Computed values

Au1 La2 Pt3 Sn4 [Amm2, No. 38] was studied in PET-OMat-S (machine-learned potential), where its energy of formation equals -0.8 eV/atom.
Hf3 N8 Si3 [Imm2, No. 44] was studied in PBEsol (remark: doubtful), where its hole mass (harmonic mean over directions) equals 2.055 m_e.